Relaxed structures from a DFT study of Al(CH3)2Cl adsorbed on Al-terminated Al3Ta(110) precovered with 8.6 CH3O per nm²

They can include metastable forms and reference structures, such as a clean host or a free molecule. Learned potentials proposed many of the starting structures, and made any amorphous part.

A slab (Al67C14ClH42O12Ta18), relaxed in rev-vdW-DF2 with the first 48 atoms held:
154
Lattice="10.8783 0 0 -2.7196 12.8247 0 0 0 27.5" pbc="T T F"
Al 1.36 2.138 6
Al 4.079 2.138 6
Al 6.799 2.138 6
Al 9.518 2.138 6
Al -1.36 6.412 6
Al 1.36 6.412 6
Al 4.079 6.412 6
Al 6.799 6.412 6
Al -1.36 10.687 6
Al 1.36 10.687 6
Al 4.079 10.687 6
Al 6.799 10.687 6
Al 0 0 7.36
Ta 2.72 0 7.36
Al 5.439 0 7.36
Ta 8.159 0 7.36
Ta 0 4.275 7.36
Al 2.72 4.275 7.36
Ta 5.439 4.275 7.36
Al 8.159 4.275 7.36
Al 0 8.55 7.36
Ta 2.72 8.55 7.36
Al 5.439 8.55 7.36
Ta 8.159 8.55 7.36
Al 1.36 2.138 8.72
Al 4.079 2.138 8.72
Al 6.799 2.138 8.72
Al 9.518 2.138 8.72
Al -1.36 6.412 8.72
Al 1.36 6.412 8.72
Al 4.079 6.412 8.72
Al 6.799 6.412 8.72
Al -1.36 10.687 8.72
Al 1.36 10.687 8.72
Al 4.079 10.687 8.72
Al 6.799 10.687 8.72
Ta 0 0 10.079
Al 2.72 0 10.079
Ta 5.439 0 10.079
Al 8.159 0 10.079
Al 0 4.275 10.079
Ta 2.72 4.275 10.079
Al 5.439 4.275 10.079
Ta 8.159 4.275 10.079
Ta 0 8.55 10.079
Al 2.72 8.55 10.079
Ta 5.439 8.55 10.079
Al 8.159 8.55 10.079
Al 6.773 2.144 11.343
Al 4.031 2.108 11.417
Al 9.524 2.17 11.357
Al 4.101 6.393 11.422
Al -1.366 10.696 11.448
Al 1.362 10.709 11.421
Al 1.338 2.106 11.48
Al -1.351 6.398 11.496
Al 1.368 6.397 11.48
Al 4.068 10.729 11.476
Al 6.803 6.348 11.582
Al 6.781 10.716 11.662
Ta 8.121 0.134 12.644
Ta 5.391 4.128 12.634
Ta 2.743 8.522 12.711
Ta 2.711 0.017 12.772
Al 5.431 0.102 12.806
Ta 8.176 8.521 12.849
Ta 0.002 4.236 12.917
Al 2.718 4.161 12.88
Al 8.116 4.273 12.918
Al 5.465 8.457 12.902
Al 0.05 8.557 12.894
Al 8.125 12.786 12.95
Al 9.467 2.051 13.955
Al 6.804 2.15 14.034
Al 4.194 6.145 14.087
Al -1.404 10.648 14.136
Al 1.728 10.733 14.052
Al 4.186 2.174 14.291
Al -1.296 6.373 14.293
Al 1.44 6.382 14.252
O 4.326 9.399 14.308
Al 1.447 2.05 14.362
Al 4.58 11.299 14.469
Al 7.092 7.077 14.918
O 0.188 11.384 14.866
Al 7.213 9.768 15.123
O 5.584 6.1 15.385
O 5.681 1.939 15.534
O 2.841 6.054 15.475
O 0.11 6.953 15.466
O 2.949 11.272 15.508
O 2.92 2.53 15.606
H 4.519 7.804 15.615
H 2.94 8.638 15.65
C 4.027 8.771 15.569
Al -0.415 3.896 15.697
O 8.357 6.067 15.801
O 5.867 10.889 15.794
H 0.738 8.88 15.937
O -2.229 10.627 15.912
H 3.832 0.023 15.968
H 8.508 1.947 16.112
H 7.858 3.59 16.128
H 4.675 4.375 16.064
C 0.26 12.169 16.073
H 6.441 4.387 16.198
H -0.99 8.527 16.216
H -0.662 12.743 16.174
C 5.543 4.996 16.308
C 0.024 8.109 16.285
O 6.904 8.386 16.324
H 8.265 0.005 16.443
Cl 0.349 1.408 16.402
C 8.745 2.992 16.363
H 4.416 9.372 16.387
H 7.193 12.271 16.631
C 6.155 11.957 16.71
H 6.76 0.8 16.901
C 5.944 1.531 16.872
C 2.901 6.279 16.881
C 2.868 11.051 16.926
H 0.397 11.509 16.937
C 3.036 2.523 17.027
H 3.709 6.982 17.135
C 8.412 6.066 17.236
H 1.953 6.689 17.24
H 2.269 10.155 17.157
H 5.057 1.073 17.322
H 3.93 3.081 17.339
H 5.462 5.366 17.343
H 0.249 7.849 17.335
C -1.981 10.688 17.324
H 3.11 1.496 17.422
H 3.094 5.34 17.417
H 3.871 10.911 17.352
H 2.416 11.913 17.428
H 6.24 2.398 17.487
H 2.152 2.97 17.48
H 8.893 2.97 17.46
H 1.379 4.506 17.546
C 0.296 4.566 17.457
H 8.854 5.137 17.599
H 7.398 6.139 17.645
H 9.002 6.917 17.609
C 6.359 8.399 17.642
H -1.067 10.131 17.583
H 0.035 5.608 17.679
H 5.924 11.647 17.745
H -1.874 11.73 17.658
H 5.615 7.596 17.76
H 5.862 9.36 17.842
H 8.06 10.235 17.869
H -0.13 3.927 18.249
H 7.153 8.252 18.391

A slab (Al67C14ClH42O12Ta18), relaxed in rev-vdW-DF2 with the first 48 atoms held:
154
Lattice="10.8783 0 0 -2.7196 12.8247 0 0 0 27.5" pbc="T T F"
Al 1.36 2.138 6
Al 4.079 2.138 6
Al 6.799 2.138 6
Al 9.518 2.138 6
Al -1.36 6.412 6
Al 1.36 6.412 6
Al 4.079 6.412 6
Al 6.799 6.412 6
Al -1.36 10.687 6
Al 1.36 10.687 6
Al 4.079 10.687 6
Al 6.799 10.687 6
Al 0 0 7.36
Ta 2.72 0 7.36
Al 5.439 0 7.36
Ta 8.159 0 7.36
Ta 0 4.275 7.36
Al 2.72 4.275 7.36
Ta 5.439 4.275 7.36
Al 8.159 4.275 7.36
Al 0 8.55 7.36
Ta 2.72 8.55 7.36
Al 5.439 8.55 7.36
Ta 8.159 8.55 7.36
Al 1.36 2.138 8.72
Al 4.079 2.138 8.72
Al 6.799 2.138 8.72
Al 9.518 2.138 8.72
Al -1.36 6.412 8.72
Al 1.36 6.412 8.72
Al 4.079 6.412 8.72
Al 6.799 6.412 8.72
Al -1.36 10.687 8.72
Al 1.36 10.687 8.72
Al 4.079 10.687 8.72
Al 6.799 10.687 8.72
Ta 0 0 10.079
Al 2.72 0 10.079
Ta 5.439 0 10.079
Al 8.159 0 10.079
Al 0 4.275 10.079
Ta 2.72 4.275 10.079
Al 5.439 4.275 10.079
Ta 8.159 4.275 10.079
Ta 0 8.55 10.079
Al 2.72 8.55 10.079
Ta 5.439 8.55 10.079
Al 8.159 8.55 10.079
Al -1.359 6.417 11.448
Al 1.36 6.415 11.447
Al 6.797 6.42 11.449
Al -1.361 10.693 11.443
Al 1.359 10.694 11.446
Al 1.356 2.135 11.464
Al 4.084 2.133 11.466
Al 6.794 2.133 11.469
Al 9.522 2.133 11.466
Al 4.079 6.418 11.45
Al 4.079 10.695 11.459
Al 6.8 10.694 11.459
Ta 2.719 0.008 12.713
Ta 8.158 0.008 12.723
Ta 0 4.285 12.698
Ta 5.438 4.288 12.701
Ta 2.718 8.548 12.683
Ta 8.16 8.542 12.683
Al 0.001 0.006 12.934
Al 2.718 4.276 12.898
Al 8.159 4.296 12.89
Al -0.001 8.572 12.9
Al 5.44 8.601 12.914
Al 2.718 12.821 12.942
Al 1.351 2.202 14.239
Al 4.087 2.206 14.243
Al 6.785 2.237 14.238
Al 9.525 2.235 14.236
Al -1.361 6.431 14.198
Al 1.357 6.423 14.188
Al 4.087 6.43 14.191
Al 6.789 6.432 14.201
Al -1.357 10.675 14.177
Al 1.37 10.662 14.192
Al 4.08 10.701 14.25
Al 6.785 10.726 14.236
O 5.443 1.95 15.521
O -0.008 1.956 15.512
O 2.717 2.261 15.546
O 8.156 2.342 15.53
O 2.721 6.255 15.465
O 8.154 6.27 15.478
O 0.003 6.55 15.481
O 5.433 6.583 15.494
O 0 10.467 15.539
O 8.178 10.72 15.536
O 5.442 10.472 15.575
O 2.703 10.709 15.578
H 2.855 8.652 15.982
H 7.756 8.723 16.035
H -0.035 12.455 16.136
H 0.779 0.202 16.306
H 4.633 0.203 16.306
H 6.397 0.278 16.291
H 9.897 0.316 16.323
H 0.073 8.395 16.448
H 5.406 8.467 16.385
C -0.056 0.887 16.467
C 5.487 0.866 16.46
H 1.824 4.696 16.492
H 3.623 4.677 16.46
H 7.247 4.732 16.53
C 2.731 5.314 16.54
C 2.68 9.606 16.507
C 8.19 9.629 16.484
H 9.045 4.737 16.552
C 8.144 5.365 16.583
C -0.005 11.44 16.572
C 0.016 7.324 16.686
C 5.416 7.407 16.669
H -1.654 9.399 16.759
C 5.455 11.039 16.889
C 2.712 2.277 16.972
C 8.153 2.299 16.956
H 1.698 9.552 16.992
H 6.338 11.672 17.033
H 4.55 11.637 17.061
H -0.918 11.319 17.193
H 0.904 11.351 17.188
H 8.15 1.258 17.314
H 1.821 2.803 17.345
H 3.615 2.778 17.35
H 7.257 2.805 17.345
H 9.049 2.8 17.35
H 0.885 7.038 17.296
H -0.9 7.124 17.259
H 4.519 7.175 17.262
H 6.307 7.195 17.277
H 3.445 9.752 17.28
H 2.693 1.25 17.369
H 7.636 9.921 17.386
H -0.022 1.292 17.489
H 5.48 1.261 17.489
H 2.755 5.851 17.504
H 8.13 5.933 17.529
H 5.488 10.234 17.644
H -1.158 8.721 19.198
H 0.622 8.864 19.21
H 1.952 12.064 19.431
H 3.516 0.598 19.467
Al -0.457 11.167 19.616
C -0.306 9.224 19.679
Cl -2.44 11.976 19.68
C 1.013 12.426 19.877
H -0.286 8.892 20.731
H 1.198 12.555 20.957

A slab (Al67C14ClH42O12Ta18), relaxed in rev-vdW-DF2 with the first 48 atoms held:
154
Lattice="10.8783 0 0 -2.7196 12.8247 0 0 0 27.5" pbc="T T F"
Al 1.36 2.138 6
Al 4.079 2.138 6
Al 6.799 2.138 6
Al 9.518 2.138 6
Al -1.36 6.412 6
Al 1.36 6.412 6
Al 4.079 6.412 6
Al 6.799 6.412 6
Al -1.36 10.687 6
Al 1.36 10.687 6
Al 4.079 10.687 6
Al 6.799 10.687 6
Al 0 0 7.36
Ta 2.72 0 7.36
Al 5.439 0 7.36
Ta 8.159 0 7.36
Ta 0 4.275 7.36
Al 2.72 4.275 7.36
Ta 5.439 4.275 7.36
Al 8.159 4.275 7.36
Al 0 8.55 7.36
Ta 2.72 8.55 7.36
Al 5.439 8.55 7.36
Ta 8.159 8.55 7.36
Al 1.36 2.138 8.72
Al 4.079 2.138 8.72
Al 6.799 2.138 8.72
Al 9.518 2.138 8.72
Al -1.36 6.412 8.72
Al 1.36 6.412 8.72
Al 4.079 6.412 8.72
Al 6.799 6.412 8.72
Al -1.36 10.687 8.72
Al 1.36 10.687 8.72
Al 4.079 10.687 8.72
Al 6.799 10.687 8.72
Ta 0 0 10.079
Al 2.72 0 10.079
Ta 5.439 0 10.079
Al 8.159 0 10.079
Al 0 4.275 10.079
Ta 2.72 4.275 10.079
Al 5.439 4.275 10.079
Ta 8.159 4.275 10.079
Ta 0 8.55 10.079
Al 2.72 8.55 10.079
Ta 5.439 8.55 10.079
Al 8.159 8.55 10.079
Al -1.35 10.676 11.333
Al 1.35 2.097 11.434
Al 4.097 2.1 11.409
Al 6.783 2.115 11.45
Al 9.481 2.133 11.379
Al 4.097 10.696 11.392
Al 4.077 6.422 11.531
Al 6.807 6.399 11.472
Al 9.506 6.392 11.494
Al 1.381 10.697 11.489
Al 1.345 6.425 11.557
Al 6.813 10.712 11.581
Ta 8.145 0.052 12.715
Ta -0.009 4.235 12.72
Ta 5.422 4.249 12.734
Ta 2.714 8.585 12.711
Al 2.725 4.086 12.79
Al 8.12 4.207 12.819
Ta 8.141 8.559 12.794
Al -0.009 0.149 12.905
Al 5.424 8.497 12.888
Ta 0.015 12.807 12.906
Al 2.746 12.802 12.902
Al 0.015 8.571 12.99
Al -1.51 10.788 13.874
Al 4.118 10.648 13.999
Al 4.172 2.104 14.122
Al 9.513 2.221 14.101
Al 1.357 2.135 14.251
Al 6.868 2.145 14.289
Al 6.675 6.284 14.27
O -1.143 7.66 14.438
Al 1.386 10.603 14.386
Al -1.174 5.789 14.526
Al 4.106 5.652 14.612
O 2.573 6.965 14.581
Al 1.397 5.345 14.764
Al 6.923 9.879 14.814
O 5.715 11.393 14.756
O 8.094 5.871 15.448
O 5.473 1.728 15.516
O 3.056 10.867 15.475
O 8.346 2.466 15.633
O 5.332 6.47 15.703
H -1.113 9.321 15.681
Al -0.118 12.55 15.743
H 9.122 0.188 15.805
C 2.508 7.772 15.779
C -1.264 8.242 15.751
H 1.568 8.339 15.753
H 3.349 8.469 15.762
O 2.864 5.003 15.911
C 5.629 12.254 15.92
H 4.638 12.725 15.927
O 0.112 5.704 16.05
H 8.607 8.055 16.142
O 0.507 10.777 16.107
C 0.756 2.245 16.195
Cl -2.289 11.725 16.24
H -0.064 1.526 16.33
H 0.343 3.254 16.332
H 3.236 3.035 16.443
H -0.499 7.819 16.407
O 6.591 9.377 16.46
H 2.552 7.144 16.681
C 7.958 5.411 16.79
H 5.804 11.678 16.835
C 5.585 1.992 16.911
C 3.18 4.037 16.894
H 7.002 4.881 16.907
C 3.327 10.678 16.864
H 1.441 2.041 17.021
C 8.578 2.369 17.044
H 8.776 4.729 17.026
C 5.189 6.958 17.048
H 4.863 8.001 17.047
H 4.364 10.345 17.003
H 5.937 3.023 17.082
H 9.545 2.814 17.304
H 4.153 4.279 17.346
H 2.675 9.907 17.286
H 6.294 1.286 17.366
H 8.601 1.319 17.384
H 4.623 1.867 17.402
H 0.743 9.153 17.404
C 0.356 10.181 17.4
H 3.165 11.616 17.422
C 0.211 5.761 17.48
H 7.997 6.264 17.488
C 2.953 0.348 17.637
H 7.797 2.887 17.608
H 4.456 6.336 17.585
H 6.147 6.908 17.572
H 2.41 4.019 17.68
H -0.712 10.159 17.669
H 1.214 6.1 17.778
C 6.975 9.507 17.794
H 2.903 1.411 17.894
H 0.037 4.762 17.914
H -0.531 6.459 17.895
H 7.938 8.992 18.003
H 1.205 12.798 17.999
H 7.106 10.559 18.107
H 0.89 10.758 18.165
H -0.548 12.682 18.243
H 6.214 9.054 18.459
